First-principles data

According to HSE, ζ-Nb4C3 has an average volume per atom of 12 Å3/atom.